First-principles data

Crystal, Symmetry, Method, B_0 [GPa]
hexagonal Fe3(BO3)F3, P63/m, r2SCAN+U, 103
monoclinic BaSnV2O8, C2/m, r2SCAN, 52
GaTiTaO6, P42nm, r2SCAN, 236
LaAu4Ga3, P4/mmm, r2SCAN, 100
rhombohedral W3Te4, R-3, r2SCAN+rVV10, 44
Tb3GaO6, Cmc21, r2SCAN, 154
rhombohedral (CH6N3)(BF4), R3m, r2SCAN+rVV10, 22
monoclinic Ba(BrO3)2 (barium bromate), C2/c, r2SCAN, 22